First-principles data

With TASK, we obtain for N on O's site near the interface of amorphous SiO2 on amorphous InGaZnO4 (5.5 Å into the amorphous SiO2 from interface 1, at a site bonded to 2 Si) (remark: one site in one model; a metastable level in HSE06; not converged with the cell's size; the same calculation in HSE06 missed its lab check) a thermodynamic charge-state transition energy (+2/+1) measured from the valence band top of amorphous InGaZnO4 of 0.49 eV.